* CsRb₃K₂As₂ (space group P3m1): r²SCAN r2SCAN gap without SOC 0.36 eV
* SrGa₂O(BO₃)₂ (space group R32): r²SCAN ΔE_hull 46 meV atom⁻¹, energy of cohesion 5.84 eV atom⁻¹, mass density 3.41 g/cm^3
* CdZnSeS (space group R3m): r²SCAN shifted to the HSE06 gap RI at 589 nm (polarization ⊥ c) 2.54, refractive index n in the crystallographic c direction at λ = 589 nm 2.69
* Cr₂TiO₈ (space group C2/c): r²SCAN+rVV10 energy offset between the first and second valence bands 0.00 eV
* In₇Sn₅Bi (space group Cm), 119Sn Mössbauer spectrum: r²SCAN average Mössbauer isomer shift (IS) referenced to CaSnO₃ or SnO₂ 2.56 mm/s
* NaAgHfCl6 (space group P-31c): HSE calculated VBM–CBM gap 4.45 eV
* TiTa₃Al₂C₂ (space group P3m1): r²SCAN minimum titanium–carbon bond distance d_min 2.11 Å, minimum tantalum–carbon bond distance d_min 2.17 Å, minimum tantalum–aluminum bond distance d_min 2.85 Å, minimum titanium–aluminum bond distance d_min 2.85 Å
* Y2RhSb (space group P21/m): r²SCAN calculated SOC-corrected band gap 0.00 eV